## Al(C2H5)Cl2* → AlCl2* + C2H5* on the Al-terminated γ-TiAl (110) surface
harmonic transition-state theory on r2SCAN+rVV10//rev-vdW-DF2 results
remark: the same calculation in rev-vdW-DF2 missed its lab check on barriers; only an estimate, as no saddle converged; the slab's lower magnetic state isn't used
log10 of the forward rate constant in s⁻¹ (200 °C): 7.9
log10 of the forward rate constant in s⁻¹ (300 °C): 8.6
log10 of the forward rate constant in s⁻¹ (400 °C): 9.1
log10 of the backward rate constant in s⁻¹ (300 °C, per site at unit coverages): 11.2
log10 of the reaction probability per collision from the gas (300 °C): 0.0